Computed values

| Crystal | Symmetry | Case | Method | Result |
|---|---|---|---|---|
| NaZnPO4 | P21/c | interstitial O | r2SCAN with HSE06 band edges | E(+1/0) - E_VBM 0.81 eV; E_CBM - E(+1/0) 5.06 eV; E(-1/-2) - E_VBM 4.31 eV; E_CBM - E(-1/-2) 1.56 eV |
| Al1 La2 O6 Sc1 | No. 14 | self-trapped electron | r2SCAN | self-trapping energy 0.56 eV; depth of the level below the bottom of the conduction band 1.40 eV; strain energy of the distorted lattice 0.84 eV; activation energy for hopping 0.26 eV |